[DFT (PBE)] (10-10)-oriented MnCoS2 surface [P-3m1, No. 164], slab thickness = 11.3 Å (remark: doubtful: it includes the strain energy of another functional's geometry): surface energy = 0.57 J/m²
[PET-OMAD-S (machine-learned potential)] TaV2Nb3N6 [P-62m, No. 189]: volume = 10.0 Å³ per atom
[vdW-DF-C09] Pb2SnI6 [P3m1], Al substituting for Pb (site 2 of 2), 1 in 8 (remark: doubtful: it includes the strain energy of another functional's geometry): substitution energy = 0.89 eV
[SevenNet-0 (machine-learned potential)] BePdF6 [R-3, No. 148]: volume = 11.0 Å³ per atom